Formula & Case & Theory & Remark & Result \\
\hline
bare NiSi(010), in the setting Pnma, whose b is the shortest axis & surface Ni atom (bonded to 4 Si, and to N of the adsorbate; level with the adsorbate-free surface's top heavy atom) beside adsorbed atomic N, coverage 0.89 per nm² & RPBE ΔSCF on r2SCAN+rVV10 geometries & its lab check passed, but had no case like this; the thin slab distorts; the surface is metastable, as it has a lower form; its calibration, in a metal, may not carry over & BE(Ni 2p3/2) relative to the Fermi edge with single-line experimental calibration 852.71 eV \\
clean (110)-oriented NiAl surface & surface Ni atom (bonded to 6 Al and 3 Ni, and to S of the adsorbate; 0.1 Å below the adsorbate-free surface's top heavy atom) beside intact adsorbed SO2, 1.08 nm⁻² coverage & PBEsol ΔSCF on r2SCAN+rVV10 geometries & its lab check passed, but had no case like this & BE(Ni 2p3/2) relative to the Fermi edge with single-line experimental calibration 853.00 eV; ΔBE(Ni 2p3/2) vs. the substrate peak 0.13 eV \\